Computed values

Formula; Space group; Theory; Remark; Result; measured
Cr2Cu2SbS6; C2/m; r²SCAN; -; "density 3.842 g/cm³; mean distance to the nearest neighbour 2.254 Å; lattice constant a 6.316 Å; lattice constant b 10.91 Å; lattice constant c 7.166 Å; β of the conventional cell 107.3 °"; -
Ru3Co2RhAl6; Cmmm; r²SCAN; -; "density 7.494 g/cm³; mean distance to the nearest neighbour 2.519 Å; lattice constant a 4.157 Å; lattice constant b 12.47 Å; lattice constant c 5.861 Å; mean distance from Co to its 8 nearest neighbours 2.528 Å"; -
Sc4Te3SeCl4; Fmm2; HSE06+D3; -; "density 3.848 g/cm³; mean distance to the nearest neighbour 2.619 Å; lattice constant a 7.687 Å; lattice constant b 11.40 Å; lattice constant c 15.42 Å; mean distance from Se to its 4 nearest neighbours 2.738 Å"; -
V2Cr3MoMn6; I4mm; r²SCAN; doubtful: the cells may be in different spin or electronic states, so their differences needn't come from the stated change; "density 8.204 g/cm³; mean distance to the nearest neighbour 2.433 Å; lattice constant a 4.007 Å; lattice constant c 17.23 Å; mean distance from Cr to its 8 nearest neighbours 2.455 Å; mean distance from Mo to its 8 nearest neighbours 2.516 Å"; -
LiMgRh8Zn2Ga4; I4/mmm; r²SCAN; -; "density 9.793 g/cm³; mean distance to the nearest neighbour 2.583 Å; lattice constant a 5.976 Å; lattice constant c 12.01 Å; mean distance from Mg to its 8 nearest neighbours 2.625 Å; mean distance from Li to its 8 nearest neighbours 2.575 Å"; -
Hg2Zn7CdS4Se6; Cm; r²SCAN; -; "density 5.609 g/cm³; mean distance to the nearest neighbour 2.413 Å; lattice constant a 33.16 Å; lattice constant b 4.032 Å; lattice constant c 6.984 Å; β of the conventional cell 94.02 °"; -
Ti2SeS5; Pm; HSE06+D3; -; "density 3.647 g/cm³; mean distance to the nearest neighbour 2.265 Å; lattice constant a 4.966 Å; lattice constant b 3.403 Å; lattice constant c 9.091 Å; β of the conventional cell 96.77 °"; -
A15 Zr3Au; Pm-3n; r²SCAN; -; "density 9.342 g/cm³; mean distance to the nearest neighbour 2.836 Å; lattice constant a 5.510 Å; mean distance from Zr to its 14 nearest neighbours 3.202 Å"; a = 5.482 Å (A15)
Co8Fe4SiGe3; Pm-3m; GGA-PBEsol; -; "density 8.796 g/cm³; mean distance to the nearest neighbour 2.418 Å; lattice constant a 5.621 Å; mean distance from Si to its 8 nearest neighbours 2.402 Å; mean distance from Ge to its 8 nearest neighbours 2.445 Å"; -
Nb2S5; C2/c; r²SCAN; -; "density 3.605 g/cm³; mean distance to the nearest neighbour 2.278 Å; lattice constant a 15.22 Å; lattice constant b 6.348 Å; lattice constant c 6.907 Å; β of the conventional cell 107.1 °"; -
Co6Ga4SnGe3; C2; r²SCAN; -; "density 8.610 g/cm³; mean distance to the nearest neighbour 2.395 Å; lattice constant a 5.676 Å; lattice constant b 11.61 Å; lattice constant c 5.673 Å; β of the conventional cell 90.36 °"; -
Li2BaCd2SiGe; C2/m; GGA-PBEsol; -; "density 5.201 g/cm³; mean distance to the nearest neighbour 2.773 Å; lattice constant a 17.45 Å; lattice constant b 4.508 Å; lattice constant c 7.831 Å; β of the conventional cell 98.76 °"; -
Nb4Ni3Pt; Fmm2; r²SCAN; -; "density 10.49 g/cm³; mean distance to the nearest neighbour 2.681 Å; lattice constant a 5.418 Å; lattice constant b 8.927 Å; lattice constant c 9.723 Å; mean distance from Pt to its 12 nearest neighbours 2.747 Å"; -
Ba2Lu2CuAgS6; Amm2; GGA-PBEsol; -; "density 6.141 g/cm³; mean distance to the nearest neighbour 2.550 Å; lattice constant a 10.01 Å; lattice constant b 3.973 Å; lattice constant c 13.44 Å; mean distance from Cu to its 4 nearest neighbours 2.339 Å"; -
DyY2PdIn5; Amm2; GGA-PBEsol; -; "density 8.032 g/cm³; mean distance to the nearest neighbour 2.896 Å; lattice constant a 4.449 Å; lattice constant b 12.83 Å; lattice constant c 7.394 Å; mean distance from Y to its 11 nearest neighbours 3.293 Å"; -
W2S2TeSe; Imm2; r2SCAN+D3(BJ); -; "density 8.641 g/cm³; mean distance to the nearest neighbour 2.501 Å; lattice constant a 3.282 Å; lattice constant b 26.36 Å; lattice constant c 5.672 Å; mean distance from Se to its 3 nearest neighbours 2.514 Å"; -